Simulation summary

Formula  Space group  Case  Functional  Substitution energy E<sub>sub</sub> [eV]
L12 Ni3Ge  Pm-3m  Pb substituting for Ge, 1 in 8  DFT (r2SCAN)  2.04